[r2SCAN+U] CoTi3V2(PO4)6 (space group P1, triclinic): depth of the opposite-spin VBM below the overall VBM = 0.83 eV, fully spin-polarised energy range at the bottom of the conduction band = 0.14 eV